First-principles data

Compound  Space group  Functional  Result
Ta₂NbSi₂C₅  P3m1  r²SCAN  mean density of states in a window of roughly ±0.2 eV centred on EF 0.383 states/eV per atom
ordered Mg₀.₅Zn₀.₅Se  R3̄m  PET-MAD-S 1.6 (machine-learned potential)  heat of formation -1.0 eV/atom